DFT results

CuAlSi2N4 (Pc); DD-r2SCANH with spin-orbit coupling; excess of the least direct gap over the band gap by DD-r2SCANH: 0.11 eV
yttrium oxytelluride (Amm2); DFT (r2SCAN); formation energy: -3.2 eV per atom
cadmium indium telluride (P4̄2m); a learned potential, on slabs that it relaxed and DFT didn't; mean surface energy of the equilibrium shape, from slabs that a learned potential relaxed and DFT didn't: 0.51 J/m²; share of the equilibrium shape on its main form of face, from slabs that a learned potential relaxed and DFT didn't: 41 %; flatness of the equilibrium shape, from slabs that a learned potential relaxed and DFT didn't: 1.19; elongation of the equilibrium shape, from slabs that a learned potential relaxed and DFT didn't: 1; sphericity of the equilibrium shape, from slabs that a learned potential relaxed and DFT didn't: 0.93
Y₂Bi₁₂RuO₂₁(TeO₃) (R3); DFT (r2SCAN); volume: 17 Å³ per atom
Zn₃BeTe₄ (P4̄3m); DD-r2SCANH with spin-orbit coupling; excess of the least direct gap over the band gap by DD-r2SCANH: 0.02 eV
Co2Zr25Br48 (R3m); r2SCAN+rVV10; net magnetic moment: 0.0 μB per atom
AlCrO₃ (R32); hybrid DFT (HSE06); largest atomic moment: 2.41 μB; magnetisation: 0.00 T; lead of parallel spins over the best other order: -36 meV per magnetic atom
Li₂MgSiTe₄ (I4̄2m), (101) face; r2SCAN+rVV10 (remark: perhaps lowered by a distortion); surface energy: 0.6 J/m²